First-principles data

According to HSE06 hybrid DFT, InNi2Te (Pbcm, No. 57) has a DOS near E_F (about ±0.4 eV) of 0.430 states/eV per atom. According to HSE06 hybrid DFT, MoNi2Pt (Pnma, No. 62) has a DOS near E_F (about ±0.4 eV) of 0.514 states/eV per atom. According to HISS, BaSi2 (C2/m) (remark: doubtful: the average over energy may be far from the value at the Fermi level itself, and can even change the other way) has a DOS near E_F (about ±0.4 eV) of 0.280 states/eV per atom. According to DFT-LDA, Ge replacing In (GeIn) in Bi2Cu2InO4Se2 (I4/mmm, No. 139) (substitution level 1/4) has a DOS near E_F (about ±0.4 eV) of 0.248 states/eV per atom. At the r2SCAN meta-GGA level, Ba replacing La (BaLa) in AuLa2Ni2 (Cmmm, No. 65) (12.5% Ba doping) shows a DOS near E_F (about ±0.4 eV) of 0.748 states/eV per atom. At the TM level, substitutional Zr (ZrY) in hcp yttrium (substitution level 1/36) shows a DOS near E_F (about ±0.4 eV) of 1.679 states/eV per atom. At the optB88-vdW level, a neutral Pd vacancy (site 3 of 3) in Sr2CaPd4Sb3 (P-4m2) (30-atom cell) shows a DOS near E_F (about ±0.4 eV) of 0.483 states/eV per atom. According to DFT-LDA, BaIn4Sb2 (C2/m, No. 12) has a DOS near E_F (about ±0.4 eV) of 0.336 states/eV per atom. At the DFT (PBEsol) level, a neutral N interstitial defect (N_i) in Au2CaZn5 (Immm, No. 71) (supercell size: 24 atoms) shows a DOS near E_F (about ±0.4 eV) of 0.349 states/eV per atom. According to r2SCAN meta-GGA, CoGe4Pd (R-3m, No. 166) has a DOS near E_F (about ±0.4 eV) of 0.347 states/eV per atom. At the r2SCAN meta-GGA level, a neutral C-on-Si antisite (CSi) (site 2 of 3) in C6Hf2Si3W (P3m1, No. 156) (supercell size: 36 atoms) shows a DOS near E_F (about ±0.4 eV) of 0.190 states/eV per atom. At the r2SCAN meta-GGA level, a neutral missing N atom (VN) (next to 3 Ca and 3 Nb) in Ca4HfN8Nb3 (R-3m, No. 166) (supercell size: 32 atoms) shows a DOS near E_F (about ±0.4 eV) of 0.310 states/eV per atom. At the DFT (PBEsol) level, a neutral Mg-on-Cu antisite (site 1 of 3) in Mg4RhCu3 (P4/mmm) (32-atom cell) shows a DOS near E_F (about ±0.4 eV) of 0.387 states/eV per atom. According to BLYP, GaPt3 (I4/mcm, No. 140) has a DOS near E_F (about ±0.4 eV) of 0.560 states/eV per atom. According to r2SCAN meta-GGA, a neutral Ti-on-Nb antisite (TiNb) (next to 4 Cu, 8 Nb and 2 Ti) in CuNb2Ti (P4mm, No. 99) (supercell size: 32 atoms) has a DOS near E_F (about ±0.4 eV) of 1.002 states/eV per atom. According to OFR2, a neutral missing S atom (VS) (next to 2 In, 1 Mg and 1 Sn) in In4MgS8Sn (R3m, No. 160) (supercell size: 28 atoms) (remark: doubtful: the average over energy may be far from the value at the Fermi level itself, and can even change the other way) has a DOS near E_F (about ±0.4 eV) of 0.048 states/eV per atom.